{"compound": "tetragonal BaBe2N2", "space_group": "I4/mcm", "system": "(101)-oriented surface, 7.0 Å thick film", "method": "TASK", "ionization potential (IP) [eV]": 2.87}
{"compound": "monoclinic Mg2CdO3", "space_group": "Cc", "system": "(010)-oriented surface, 10.1 Å thick film", "method": "HISS", "ionization potential (IP) [eV]": 6.84}
{"compound": "orthorhombic CdTe (cadmium telluride)", "space_group": "Pnma", "system": "(001)-oriented surface, 15.3 Å thick film", "method": "sX-LDA", "ionization potential (IP) [eV]": 5.81, "lab value": "CdTe (F-43m): ionisation energy 5.8 eV"}
{"compound": "orthorhombic Zn3S2Se", "space_group": "Cmc21", "system": "(110)-oriented surface, 7.6 Å thick film", "method": "PBEsol", "ionization potential (IP) [eV]": 6.05}
{"compound": "trigonal Cs2SnCl6 (cesium hexachlorostannate)", "space_group": "P-3m1", "system": "(10-10)-oriented surface, 12.5 Å thick film", "method": "r²SCAN+SOC", "ionization potential (IP) [eV]": 6.55}
{"compound": "tetragonal Ti2Pt2GaSb", "space_group": "I-42d", "system": "(110)-oriented surface, 10.7 Å thick film", "method": "r²SCAN", "ionization potential (IP) [eV]": 4.24}
{"compound": "monoclinic Mo4S5Se2Te", "space_group": "Pm", "system": "2D sheet, 2 ML", "method": "r²SCAN+D3(BJ)", "remark": "doubtful", "ionization potential (IP) [eV]": 4.81}
{"compound": "rhombohedral Cs3K2AgSb2", "space_group": "R-3m", "system": "(11-20)-oriented surface, 9.3 Å thick film", "method": "optPBE-vdW", "ionization potential (IP) [eV]": 2.83}
{"compound": "SnTeS4", "space_group": "C2/m", "system": "sheet, 3 layers", "method": "r²SCAN+D3(BJ)", "ionization potential (IP) [eV]": 6.02}
{"compound": "IrAsTe", "system": "(010) slab, ~12 Å thick, outermost Te replaced by Se", "method": "HSE06", "ionization potential (IP) [eV]": 5.75}
{"compound": "Hf2SnS5Se", "system": "Zr substituting for Hf (next to 6 S) in a sheet, 1 in 6", "method": "HSE06", "ionization potential (IP) [eV]": 6.92}
{"compound": "monoclinic La3NPBi", "space_group": "P21/m", "system": "(010)-oriented surface, 6.5 Å thick film", "method": "r²SCAN", "ionization potential (IP) [eV]": 2.28}
{"compound": "rock-salt AgCl", "space_group": "Fm-3m", "system": "(001) surface, 8.2 Å film", "method": "LDA", "ionization potential (IP) [eV]": 5.82, "lab value": "AgCl (Fm-3m): ionisation energy 6 eV (photoemission threshold)"}
{"compound": "monoclinic BiIn3Se6", "space_group": "P21/m", "system": "(010)-oriented surface, 8.3 Å thick film", "method": "HSE06", "ionization potential (IP) [eV]": 6.42}
{"compound": "orthorhombic YbCeSe3", "space_group": "Cmcm", "system": "(100)-oriented surface, 4.0 Å thick film", "method": "BEEF-vdW", "remark": "4f levels left out", "ionization potential (IP) [eV]": 6.05}
{"compound": "trigonal GeP (germanium phosphide)", "space_group": "P-3m1", "system": "2D sheet, 2 ML", "method": "r²SCAN+D3(BJ)", "ionization potential (IP) [eV]": 5.42}